Computed values

Crystal & Symmetry & System & Method & Result \\
\hline
Cu1 Nb1 Ti1 & #129 & - & hybrid DFT (HSE06) & density of states within about 0.2 eV of the Fermi level 0.737 states/eV per atom \\
Pd7Cd & Fm-3m & +2.4% uniaxial strain along [110], other dimensions held & DFT (r2SCAN) & density of states within about 0.2 eV of the Fermi level 1.381 states/eV per atom; energy relative to the unstrained cell 6.216 meV/atom; uniaxial stress, positive in tension 5.121 GPa \\
Ir4 Mg3 Ti1 & #123 & - & DFT-PBEsol & density of states within about 0.2 eV of the Fermi level 0.407 states/eV per atom; shear modulus (Hill average) 93.48 GPa; Young's modulus (Hill average) 239.1 GPa; elastic constant C11 323.8 GPa; elastic constant C12 98.53 GPa; elastic constant C13 130.3 GPa \\
Ti4Al & I4/m & on the lattice of Zr4Al & PBEsol+SOC & density of states within about 0.2 eV of the Fermi level 1.560 states/eV per atom; largest spin moment on one atom 0.136 μB; largest orbital moment on one atom, in size 0.002 μB \\